First-principles data

crystal & space group & system & theory & formation energy [eV per atom] \\
\hline
triclinic Cu$_6$Zn$_7$Al$_4$Se$_8$S$_8$ & #1 & - & r2SCAN meta-GGA & -0.79 \\
LiAl5S8 & F-43m & no spin & r²SCAN+rVV10 & -1.33 \\
monoclinic NaBi$_3$O$_3$SICl & #11 & - & r²SCAN+rVV10 & -1.29 \\
tetragonal CaY$_2$AlO$_5$Cl & #129 & - & r²SCAN+rVV10 & -3.50 \\
triclinic CrV$_2$W$_3$O$_{17}$ (chromium vanadium tungsten oxide) & #1 & - & r²SCAN+rVV10 & -2.24 \\
tetragonal BeAs$_2$O$_6$ & #136 & - & r2SCAN meta-GGA & -1.55 \\
tetragonal intermetallic Li$_8$MgNi & #129 & - & r2SCAN meta-GGA & 0.01 \\
hexagonal LuZr$_2$TaPbC$_3$ & #186 & - & r2SCAN meta-GGA & -0.81 \\